First-principles data

When In$_{5}$Se (C2/m, No. 12) is calculated with r2SCAN, the magnetic moment is 0.00 Bohr magnetons per atom. We ran r2SCAN on TiTc2 (I4/mmm) and found that its modulus of rigidity is 118 GPa and its Young modulus is 305 GPa. When anti-CdI2-type Ti$_{2}$O (P$\bar{3}$m1, No. 164) is calculated with PBEsol, the bulk modulus K is 198 GPa. We ran rev-vdW-DF2 on Zr$_{3}$Te$_{2}$ (I4/mmm, No. 139) and found that its magnetic moment is 0.00 Bohr magnetons per atom. When the (110) surface of NdIr2Zn9 (I41/amd) is calculated with r2SCAN, the surface energy γ is 1.18 J/m2. In the lab, W10O29 (P2/m) shows a formation enthalpy of -16200 kJ/mol for W20O58 (monoclinic). When W$_{10}$O$_{29}$ (P2/m, No. 10) is calculated with r2SCAN, the heat of formation is -2.31 eV/atom. When KPbVO4 (Pnma) is calculated with PBEsol, the theoretical density is 5.42 g/cm^3 and the energy relative to competing phases is -14 meV atom⁻¹. We ran r2SCAN+rVV10 on Mg3BeSe4 (I-42m) and found that its calculated energy gap is 3.44 eV.